DFT results

At the r2SCAN meta-GGA level, a vacancy of Si in β-Si3N4 (P63/m) (charge -2, on the N site with 3 Si at 1.73 Å) shows a Bader charge of N (one atom 2.8 Å from the defect's centre, the higher in value of 2 sorts there) of -1.56 e, a Bader charge of N (mean over 4 atoms 2.9 Å from the defect's centre) of -2.31 e, a Bader charge of N (mean over 2 atoms 3.2 Å from the defect's centre) of -2.32 e, a Bader charge of Si (mean over 2 atoms 3.2 Å from the defect's centre) of 3.07 e, a Bader charge of Si (mean over 2 atoms 4.1 Å from the defect's centre) of 3.07 e and a Bader charge of N (one atom 4.6 Å from the defect's centre) of -2.32 e.